{"compound": "Y₆As₂SbBi₃", "space_group": "No. 2", "system": "V_Y (q = 0) (next to 3 As and 3 Bi), 36-atom host supercell, chemical potentials taken from the elemental phases", "method": "DFT (LDA)", "remark": "doubtful: it includes the strain energy of another functional's geometry", "defect formation energy [eV]": 4.80}
{"compound": "RhPt₂Zn (100) surface", "space_group": "No. 139", "system": "film thickness 3.8 Å", "method": "DFT-r2SCAN", "net spin moment [μ_B/atom]": 0.20}
{"compound": "La₅LuO₉", "space_group": "No. 156", "system": "V_O (q = 0) (site 1 of 9), 45-atom host supercell, chemical potentials taken from the elemental phases", "method": "DFT-r2SCAN", "remark": "doubtful: it includes the strain energy of another functional's geometry", "defect formation energy [eV]": 6.93}
{"compound": "Pt₅Pd (110) surface", "space_group": "No. 123", "system": "film thickness 7.8 Å", "method": "DFT-HSE06", "remark": "doubtful: it includes the strain energy of another functional's geometry", "surface energy per unit area [J/m2]": 1.88}
{"compound": "AlP3", "space_group": "R-3m", "method": "DFT-PBEsol", "remark": "without LO-TO splitting", "highest optical phonon frequency at Γ [cm-1]": 403}
{"compound": "LiSc₂NbN₄", "space_group": "No. 42", "method": "DFT-r2SCAN", "theoretical largest Eg near the Fermi energy [eV]": 0.995, "theoretical gap between the highest occupied and lowest unoccupied levels [eV]": 0.995}
{"compound": "Mo₂Ni (101) surface", "space_group": "No. 140", "system": "film thickness 5.5 Å", "method": "DFT-r2SCAN", "work function φ [eV]": 4.53}
{"compound": "BaRh₃Ge₂", "space_group": "No. 191", "method": "MS-B86bl", "mean atomic volume [Å³/atom]": 18.2}